First-principles data

HSE06 hybrid DFT gives Sn4GeTe5 [I4] (+3% biaxial strain in the (001) plane, other dimensions held) a calculated band gap of 0.87 eV. rSCAN gives Cs4Au2AsP [Amm2] a calculated band gap of 1.04 eV. DFT-LDA gives MgAg2Zn [P4/mmm] a calculated band gap of 0.00 eV. r2SCAN meta-GGA predicts that CaCoNiGa2 [P42/mmc] (in the CaCoNiSi2 lattice) has a calculated band gap of 0.00 eV. HSE06 hybrid DFT gives SnSi4C [P3m1] a calculated band gap of 0.00 eV. HSE06 hybrid DFT predicts that Fe3Pd8 [C2/m] has a calculated band gap of 0.00 eV. mBEEF gives InNi8CuSn2 [P3m1] (in the PdNi8CuSn2 lattice) a calculated band gap of 0.00 eV. evGW@r2SCAN predicts that MgNa2SnS4 [P-42m] (on the lattice of MgAg2SnS4) has a calculated band gap of 4.43 eV. HSE06 hybrid DFT gives Ba3SrGe2O8 [Amm2] (under +3% shear between [100] and [010]) a calculated band gap of 4.28 eV. HSE06 hybrid DFT predicts that Zn6Te5S [I222] has a calculated band gap of 1.37 eV. evGW0@r2SCAN gives Cd5HgSTe5 [Pmm2] a calculated band gap of 1.18 eV. HSE06 hybrid DFT predicts that SrTe3 [P-421m] (at 2 GPa) has a calculated band gap of 1.15 eV. DFT (PBEsol) predicts that BaSrCo4C4 [I422] (in the SrCaCo4C4 lattice) has a calculated band gap of 0.00 eV. DSH gives PbMnWO6 [P312] a calculated band gap of 1.96 eV. DFT-LDA gives VNb2S3Se3 [P3m1] a calculated band gap of 0.00 eV. HSEsol predicts that PtPdZnGa [P4mm] has a calculated band gap of 0.00 eV.